Simulation summary

L10 VIr, Si_Ir, 1 in 16
functional: DFT-PBEsol
near-Fermi-level density of states (DOS, window half-width ≈ 0.4 eV): 0.977 states/eV per atom

Cd2HgSeTe2(0 1 0) surface (space group Cm, #8), 6.8 Å film
functional: DFT (r2SCAN)
surface energy γ: 0.27 J/m²